First-principles data

Task: estimate the HSE06 result for a titanium interstitial (Ti<sub>i</sub>) in α-quartz germanium(IV) oxide (remark: a lower state may be missing; this method missed its lab check on levels).
Answer: 300 K emission peak width (FWHM) for capture of a VBM hole by the +1 charge state 0.74 eV

Q: What does DD-RSH-CAM give for Ti on Ce's site in ceria (CeO2) [Fm-3m] (remark: this method missed its lab check on levels)?
A: The emission bandwidth at 300 K for electron capture by a center of charge +3 is 0.86 eV.

Q: What does HSE06 give for a substitutional tungsten impurity at the gallium site (W<sub>Ga</sub>) in GaAl<sub>7</sub>N<sub>8</sub> [Cm, monoclinic] (chemically ordered alloy)?
A: The emission bandwidth at 300 K for electron capture by a center of charge +2 is 0.66 eV.

Task: estimate the HSE06 result for a gold interstitial (Au<sub>i</sub>) in beta-trisilicon tetranitride [P6<sub>3</sub>/m, hexagonal] (remark: a lower state may be missing; a charge may not be stable; this method missed its lab check on levels).
Answer: 300 K emission peak width (FWHM) for capture of a VBM hole by the 0 charge state 0.63 eV

Q: What does HSE06 give for a lithium interstitial (Li<sub>i</sub>) in baddeleyite-type hafnium(IV) oxide (remark: a lower state may be missing; the carriers may be the host's own; this method missed its lab check on levels)?
A: The 300 K emission peak width (FWHM) for capture of a VBM hole by the 0 charge state is 0.62 eV.

Task: estimate the DD-RSH-CAM result for a substitutional molybdenum impurity at the magnesium site (Mo<sub>Mg</sub>) in rutile magnesium difluoride [P4<sub>2</sub>/mnm, tetragonal].
Answer: emission bandwidth at 300 K for electron capture by a center of charge +2 0.94 eV

Q: What does DD-RSH-CAM give for a substitutional germanium impurity at the niobium site (Ge<sub>Nb</sub>) in zeta-diniobium pentoxide (remark: this method missed its lab check on levels)?
A: The emission bandwidth at 300 K for electron capture by a center of charge 0 is 0.81 eV.

Q: What does HSE06 give for a substitutional molybdenum impurity at the gallium site (Mo<sub>Ga</sub>) in β-gallium sesquioxide [C2/m, monoclinic] (at the 4i position with 4 O nearest neighbours at 1.85 Å on average)?
A: The emission bandwidth at 300 K for electron capture by a center of charge +3 is 0.77 eV.